monoclinic HfO2 [P21/c], Zr on Hf's site next to a vacancy of O, charge +1, spin 1/2, on the O site with 3 Hf at a mean 2.08 Å, about C1 symmetry, nucleus: Hf with 6 O at 2.03 to 2.22 Å, 3.43 Å from the atom with the most spin
functional: HSE06 hybrid DFT
remark: the isotropic part lacks core polarization
isotropic hyperfine coupling constant of ¹⁷⁷Hf: 54.8 MHz
dipolar ¹⁷⁷Hf hyperfine coupling constant T (A∥ = a<sub>iso</sub> + 2T): 8.84 MHz